With r2SCAN+rVV10, we obtain for antipolar orthorhombic (Pbca) HfO2 with Al on 3.12% of the cation sites and Ta on 3.12% of the cation sites (stress-free, one quasi-random Hf30AlTaO64 cell) a volume per cation of 32.60 Å^3.